Compound; Symmetry; Theory; Result; measured
triclinic AgCu3In4Se8; P1; r²SCAN+rVV10; "ρ 5.77 g/cm^3; energy relative to competing phases 3 meV/atom; cohesive energy per atom 3.51 eV atom⁻¹"; -
hexagonal Lu5Pt3; P6_3/mcm; r2SCAN; "ρ 13.74 g/cm^3; energy relative to competing phases 29 meV/atom; cohesive energy per atom 5.94 eV atom⁻¹; N(EF) 0.77 per eV per atom"; -
cubic PbTiO3; -; vdW-DF-cx; "ρ 8.31 g/cm^3; energy relative to competing phases 12 meV/atom"; PbTiO3 (P4mm): density 7.9 g/cm³ (single crystal)
CaNiSi2O6 clinopyroxene; -; r2SCAN; "ρ 3.82 g/cm^3; energy relative to competing phases -10 meV/atom; cohesive energy per atom 6.10 eV atom⁻¹"; -